DFT results

Compound	Case	Method	Mean length of the Co–Cl bonds joining the added atoms to the substrate [angstrom]	Mean length of the Si–Cl bonds joining the added atoms to the substrate [angstrom]
C1-structure CoSi₂(111) with Si termination and one Cl adatom per simulation cell	termination with the outermost layer 0.77 Å above the (Co) layer beneath it, 147 Å² surface supercell	DFT-r2SCAN	2.41	2.16